zinc oxide, point defect Hf_Zn by r²SCAN with HSE06 band edges + a hydrogenic model with r²SCAN's band mass (remark: spin-orbit coupling matters here, and is left out; less sure for a partly filled d or f shell; the host's gap may be too narrow) => E(+2/+1) - E_VBM 2.41 eV, E_CBM - E(+2/+1) 0.13 eV, E(+1/0) - E_VBM 2.51 eV, E_CBM - E(+1/0) 0.03 eV
polar orthorhombic (Pca21) Hf0.5Zr0.5O2 with Mg on 3.12% of the cation sites and compensating vacancies on 1.56% of the O sites, (111) film at +2% biaxial strain, one quasi-random Zr16Hf15MgO63 cell, single domain, axis 1 the long one and 3 along the polarization as counted from fluorite by LDA (remark: not checked against measurements) => elastic constant C44 73 GPa, elastic constant C55 68 GPa, elastic constant C66 105 GPa